DFT results

In2Al5P3As4 in #160 / HSE06 / theoretical band gap 2.0 eV
VTiSi in P4/nmm / r2SCAN / theoretical band gap 0.0 eV
AlN in R3m, at 7.5 GPa / rev-vdW-DF2 / theoretical band gap 3.9 eV; vs experiment: AlN (P63mc) at ambient pressure: band gap 6.1 eV (direct)
B2PSb in R3m / HSEsol / theoretical band gap 0.9 eV
BaSrCaFeO5 in #44 / WC / theoretical band gap 0.0 eV
VAu2 in Immm / HSE06 (remark: not the ground state; doubtful: it relaxed to a cell whose proportions differ from the given one's by over 8%) / theoretical band gap 0.0 eV
VCoGe in #216 / LDA (VWN) / theoretical band gap 0.6 eV
TiMoSTe3 in Cm / rVV10 (remark: doubtful: the gap is so narrow that the bands may be crossed or inverted) / theoretical band gap 0.0 eV